First-principles data

Formula	Case	Method	Remark	Vertical transition level relative to the a-InGaZnO$_4$ valence band maximum, q = 0 → -1 [eV]	E(q = -1, geometry of q = 0) − E(q = -1, relaxed geometry) [eV]	Vertical transition level relative to the a-InGaZnO$_4$ valence band maximum, q = -1 → 0 [eV]	E(q = 0, geometry of q = -1) − E(q = 0, relaxed geometry) [eV]	Mass-weighted displacement ΔQ between charge states 0 and -1 [amu^½ Å]
In_Si defect near the interface between amorphous SiO$_2$ and the amorphous InGaZnO$_4$ beneath it	0.3 Å into the amorphous SiO2 from interface 2, at a site bonded to 4 O	hybrid DFT (HSE06)	one site in one model; this method missed its lab check	2.31	1.48	0.05	0.79	4.7